Within r2SCAN, Y3GaC(100) surface (Pm-3m, #221) (YGa termination above Y2C and, on the other side, Y2C termination above YGa) is found to have an averaged surface energy E_surf of 1.19 J m-2 and a directionally averaged mean tensile surface stress f of 0.8 N/m.
Within r2SCAN, mercury(10-10) surface (P6/mmm, #191) (Hg termination above Hg) is found to have an averaged surface energy E_surf of 0.25 J m-2 and a directionally averaged mean tensile surface stress f of 0.0 N/m.
Within r2SCAN, dimolybdenum carbide(11-21) surface (P-31m, #162) (C termination above 3 Mo and, on the other side, 3 Mo termination above 2 C) is found to have an averaged surface energy E_surf of 2.52 J m-2 and a directionally averaged mean tensile surface stress f of 1.7 N/m.
Within r2SCAN, the (101) surface of NbGa3 (I4/mmm) (ending in Ga over Nb and, on the other side, ending in Ga over Ga and Nb) is found to have an averaged surface energy E_surf of 1.72 J m-2 and a directionally averaged mean tensile surface stress f of 1.4 N/m.
KTi5Se8(40-1) surface (C2/m, #12) (Se termination above Ti and, on the other side, Se termination above Se and Ti) was studied in r2SCAN, where its averaged surface energy E_surf equals 0.41 J m-2 and its directionally averaged mean tensile surface stress f equals 0.6 N/m.
Nb3Si2(100) surface (P4/mbm, #127) (Nb termination above Si and, on the other side, Si termination above Nb) was studied in r2SCAN, where its averaged surface energy E_surf equals 2.41 J m-2 and its directionally averaged mean tensile surface stress f equals 2.4 N/m.
Within r2SCAN, Pu2C3-type lanthanum sesquicarbide(211) surface (La termination above C and C and, on the other side, La termination above La and C) is found to have an averaged surface energy E_surf of 0.89 J m-2 and a directionally averaged mean tensile surface stress f of 0.7 N/m.
vanadium aluminum carbide(01-12) surface (R3m, #160) (Al termination above V and, on the other side, V termination above C, V and Al) was studied in r2SCAN, where its averaged surface energy E_surf equals 2.33 J m-2 and its directionally averaged mean tensile surface stress f equals 0.9 N/m.